Calculated properties

- 4H-silicon carbide (P63mc, No. 186), V_C-P_Si pair, on the quasi-cubic site of C and the quasi-cubic site of Si, net spin 0 μB at charge +1 and 1 μB at charge 0, in a metastable form at charge +1: DFT-r2SCAN (remark: the carrier changes its orbital on the way; such barriers missed their lab check, and real ones can be far lower) Eb (Marcus), electron capture, q = +1 0.12 eV, classical barrier to hole trapping by the defect in charge state 0, from configuration-coordinate curves 1.25 eV, activation barrier for capture of a hole at charge 0, Marcus model 0.67 eV